Simulation summary

Li-Zr co-doped h-BN-like GaN (4.17% Li, 8.33% Zr of cation sites), constrained to be planar, no applied stress, one SQS realization with cell contents Ga42Zr4Li2N48 by r²SCAN+rVV10 → average AIM (Bader) charge of Ga 1.69 e, average AIM (Bader) charge of Zr 2.33 e, average AIM (Bader) charge of Li 0.88 e, average AIM (Bader) charge of N -1.71 e
(Mg, Si)-codoped w-GaN with Mg on 16.7% and Si on 16.7% of cation sites, (0001) layer biaxially strained by -2%, one Ga32Mg8Si8N48 quasirandom cell, no configurational averaging by r²SCAN+rVV10 → average AIM (Bader) charge of Ga 1.67 e, average AIM (Bader) charge of Mg 1.69 e, average AIM (Bader) charge of Si 3.15 e, average AIM (Bader) charge of N -1.92 e
Er-substituted GaN in the rocksalt structure (Er cation-site fraction 33.3%), no applied stress, one SQS realization with cell contents Ga32Er16N48 by r²SCAN+rVV10 → average AIM (Bader) charge of Ga 1.62 e, average AIM (Bader) charge of Er 1.96 e, average AIM (Bader) charge of N -1.73 e
(Mg, Mo)-codoped w-GaN with Mg on 25% and Mo on 8.33% of cation sites, no applied stress, one SQS realization with cell contents Ga32Mg12Mo4N48 by r²SCAN+rVV10 → average AIM (Bader) charge of Ga 1.64 e, average AIM (Bader) charge of Mo 2.24 e, average AIM (Bader) charge of Mg 1.70 e, average AIM (Bader) charge of N -1.71 e